marcasite-type ruthenium dinitride, (001) surface plane, 4.0 Å thin film
functional: DFT (r2SCAN)
surface energy γ: 1.78 J m⁻²

cubic Sr2ZrGeO6 (No. 225), bismuth atom occupying a germanium lattice site (BiGe), 1/4 substitution
functional: hybrid DFT (HSE06)
remark: doubtful: the cell's symmetry or starting geometry may have kept it from a lower structure
calculated maximum gap around the Fermi energy: 2.530 eV
calculated gap between the highest occupied and lowest unoccupied levels: 0.000 eV
total spin magnetic moment of the cell: 0.000 μ_B
maximum spin magnetic moment on a single atom: 0.000 μ_B

tetragonal Nb2Se (No. 129)
functional: DFT-LDA
N(E) within ~0.4 eV of EF: 0.620 states/eV per atom

SrSnS2 (P21/m), (110) surface, 8.8 Å film
functional: hybrid DFT (HSE06)
calculated band gap: 1.36 eV

rhombohedral NaYTl2Cl6 (No. 148), neutral thallium-on-yttrium antisite defect (TlY), cell size N_atoms = 40
functional: hybrid DFT (HSE06)
calculated maximum gap around the Fermi energy: 3.594 eV
calculated gap between the highest occupied and lowest unoccupied levels: 3.594 eV

tetragonal SrAg2AuGa4 (No. 139)
functional: MACE-MPA-0 (machine-learned potential)
transverse wave speed cT in a polycrystalline solid: 1.322 km s⁻¹
θD from the mean sound velocity: 159.2 K

tetragonal Pd5CuSe8 (No. 119), neutral vacant palladium site (VPd) (4-fold site), pure-element reservoirs, 28-atom supercell
functional: PET-MAD-S 1.6 (machine-learned potential)
defect formation enthalpy ΔHf: 0.67 eV

orthorhombic PdCu5Zn6 (No. 65), neutral carbon interstitial (C_i), cell size N_atoms = 36
functional: DFT (r2SCAN)
N(E) within ~0.4 eV of EF: 0.262 states/eV per atom